Calculated properties

crystal & system & method & final number of aluminum vacancies (V_Al) & final number of fluorine vacancies (V_F) & number of surviving interstitials, off-site atoms and antisites & number of replacement atoms (excluding antisites) & final distance of the primary recoil atom from its original lattice site [angstrom] \\
\hline
AlF3 & PKA on the Al sublattice, α-AlF3 structure, bonded to 6 F, 176-atom cell at 0 K, kicked along [1 -0.81 -0.19 0.09], 38° from pointing at a bonded neighbour, on a line that passes 1.0 Å from the F atom 3.4 Å ahead, one trajectory after a recoil of 42.8 eV & r2SCAN molecular dynamics & 0.00 & 1 & 2 & 0.00 & 0.3 \\